Calculated properties

Sc2RbF7 (Cmmm, No. 65)
functional: PBEsol
average volume per atom: 14.2 Å³ per atom

Ru2RhNiAl4 (Pmm2), -3% uniaxial strain along [100]
functional: r2SCAN
average volume per atom: 12.7 Å³ per atom

Ge3As4 (P-43m)
functional: rev-vdW-DF2
E_f: -0.01 eV/atom

Cu4ZrIn (F-43m, No. 216)
functional: PBEsol
remark: without LO-TO splitting
maximum zone-center phonon frequency (no LO-TO splitting): 309 cm⁻¹

Sr2LiNa3O4 (Cm, No. 8), +2% biaxial strain in the (100) plane
functional: r2SCAN
d_max from O to its first coordination shell: 2.644 angstrom
perpendicular strain ε⊥ along the (100) normal: -2.038 %

AgTi (P-3m1, No. 164), 4 + 4 superlattice
functional: rMS-RPBEl
DOS near EF (about ±0.4 eV): 0.826 states/eV per atom

MgZn7O8 (P3m1), -3% biaxial strain in the (0001) plane
functional: MACE-MPA-0 (machine-learned potential)
average volume per atom: 12.0 Å³ per atom

Al2In5As4P3 (R3m, No. 160), +4.5% shear strain between [1-100] and [0001]
functional: PET-MAD-S 1.6 (machine-learned potential)
remark: without LO-TO splitting
maximum zone-center phonon frequency (no LO-TO splitting): 429 cm⁻¹

CuPtLa2C (P4/mmm, No. 123), on the lattice of La2CoCuC
functional: HISS
calculated VBM–CBM gap: 0.00 eV

Al2CaTe4 (Cccm, No. 66)
functional: r2SCAN
remark: without LO-TO splitting
maximum zone-center phonon frequency (no LO-TO splitting): 362 cm⁻¹

Li3Ba (Pmmm, No. 47), on the lattice of BaMg3
functional: PBEsol
direction-averaged Drude plasma frequency: 3.636 eV
direction-averaged ρλ: 15.98 10⁻¹⁶ Ω m²

ZnCdS2 (Cm, No. 8)
functional: MACE-MPA-0 (machine-learned potential)
E_f: -0.72 eV/atom